First-principles data

1. MgHgCdS3 (P3m1), with the lattice vectors of MgHgZnS3: DFT (PBEsol) me* 0.12 m_e
2. InTlF6 (R-3): N12-SX me* 0.52 m_e
3. Li2InGaSe4 (I-42m): r2SCAN meta-GGA me* 0.18 m_e
4. Ba2MgS3 (P-3m1): GLLB-SC me* 0.48 m_e
5. LuI3 (P6_3/m), sheared by +1.8% between the [0001] and [11-20] axes: r²SCAN+D3(BJ) (remark: doubtful: the differences between the cells may be largely numerical noise or rounding) me* 0.78 m_e
6. HfTiS4 (I-4): GLLB-SC me* 1.34 m_e
7. Ti2RuNiBi2 (I-42d), +0.8% biaxial strain parallel to (001): HSE06 hybrid DFT me* 0.75 m_e
8. Ca2CrO3I (P4/nmm), with the lattice vectors of Ca2CrO3Br: r²SCAN+rVV10 (remark: doubtful) me* 1.68 m_e